DFT results

r²SCAN+rVV10 run on bare monoclinic HfO2(-111), ligand transfer O* + Hacac → O-H* + acac*, which hands acac to a top Hf atom (originally bonded to 6 O), 1.31 nm² cell finished: product-state length of the new O-Hf bond = 2.17 Å, product-state length of the new H-O bond = 0.96 Å